Formula & Space group & Functional & Density of states N(E) averaged over approximately EF ± 0.4 eV [states/eV per atom] \\
\hline
Hf2TaAlC3 & #160 & r2SCAN & 0.322 \\